Computed values

When Sr substituting for Ba in Ba2Pd3Ga4Sn (C222) (1 in 6) is calculated with MACE-MPA-0 (machine-learned potential), the ΔE_sub is -0.13 eV.
When ordered PbS₀.₅Se₀.₁₂₅Te₀.₃₇₅ (P1̄, triclinic) is calculated with r2SCAN+rVV10, the calculated widest DOS gap near the Fermi level E_F is 0.792 eV and the calculated E_LUMO − E_HOMO is 0.792 eV.
We ran r2SCAN meta-GGA on a lithium-on-germanium substitution in tetragonal GeO₂ (1 of 8 replaced) and found that its ΔE_sub is 6.25 eV.
When the Au2 Mg4 Ni1 (101̄0) surface (R3̄m, rhombohedral) (film 6.4 angstroms in thickness) is calculated with DFT (PBEsol), the calculated bandgap is 0.00 eV.